Computed values

AlNiWTa (space group F-43m) | DFT-PBEsol | bulk modulus K: 203 GPa
MgNi2Al (space group P4/mmm) | DFT-HSE06 | bulk modulus K: 120 GPa
Mg4ZnSeTe4 (space group I-4m2), on the lattice of Cd4ZnSeTe4 | PET-OMAD-S (machine-learned potential) | bulk modulus K: 35 GPa
FeNiAs (space group P-62m) | MACE-MPA-0 (machine-learned potential) (remark: not the ground state) | bulk modulus K: 131 GPa
CuIr2Hf (space group P4/mmm) | DFT-PBEsol | bulk modulus K: 253 GPa
BiAuO2 (space group P2_1/m) | r2SCAN+D3(BJ) | bulk modulus K: 70 GPa
Ba2Cu2Cd2Te5 (space group C2/m) | DFT-PBEsol | bulk modulus K: 32 GPa
platinum | DFT-PBEsol | bulk modulus K: 289 GPa [measured: bulk modulus = 280 GPa (polycrystal, annealed, commercial purity)]
Al6NiRuTi4 (space group Imm2) | MACE-MPA-0 (machine-learned potential) | bulk modulus K: 138 GPa
NbAlCa2O6 (space group Fm-3m) | DFT-HSE06 | bulk modulus K: 193 GPa
Pd4Mo4VTi3 (space group P-1) | DFT-PBEsol | bulk modulus K: 208 GPa
CoCuIn (space group I4mm) | HISS | bulk modulus K: 136 GPa
CrIr (space group P4/mmm) | DFT-PBEsol | bulk modulus K: 338 GPa
CdGa2GeAs4 (space group I-42m) | DFT-PBEsol | bulk modulus K: 65 GPa
Bi2Al2Ca (space group P6_3/mmc) | DFT-PBEsol | bulk modulus K: 42 GPa
Cu2AgRh (space group Pmm2) | DFT-PBEsol | bulk modulus K: 177 GPa
NiTa7 (space group Im-3m) | DFT-HSE06 | bulk modulus K: 200 GPa
GaFePdHf (space group F-43m) | DFT-HSE06 (remark: not the ground state) | bulk modulus K: 137 GPa
PdB2SiO6 (space group R-3) | CHGNet 0.3.0 (machine-learned potential) | bulk modulus K: 166 GPa
Mg3Y2CuAu (space group P1) | SevenNet-l3i5 (machine-learned potential) | bulk modulus K: 45 GPa
TiPtPb (space group F-43m) | DFT-PBEsol | bulk modulus K: 137 GPa
GaIr3C (space group Pm-3m) | MACE-MPA-0 (machine-learned potential) | bulk modulus K: 225 GPa
Be3Zn3Se4Te2 (space group P3m1) | SevenNet-0 (machine-learned potential) | bulk modulus K: 62 GPa
MnPtAl (space group P63/mmc) | DFT-PBEsol | bulk modulus K: 157 GPa
Fe2CoIrSc4 (space group R-3m) | MACE-MPA-0 (machine-learned potential) | bulk modulus K: 126 GPa
CdAg2SiSe3Te (space group Cm), 0.5 GPa | DFT-PBEsol | bulk modulus K: 53 GPa
BiNiNb2 (space group P2_1/m) | DFT-r2SCAN | bulk modulus K: 142 GPa
HgCd2S3 (space group P3m1) | Stillinger-Weber (force field) | bulk modulus K: 63 GPa
In3S4 (space group Cmmm), lattice parameters set to Sc3S4 values | DFT-r2SCAN | bulk modulus K: 104 GPa
K3CeSb2S8 (space group P21/c) | MACE-MPA-0 (machine-learned potential) | bulk modulus K: 11 GPa
Sc3HfZn4 (space group P4/mmm) | DFT-HSE06 | bulk modulus K: 87 GPa
Ti2HfB4 (space group Immm) | MACE-MPA-0 (machine-learned potential) | bulk modulus K: 227 GPa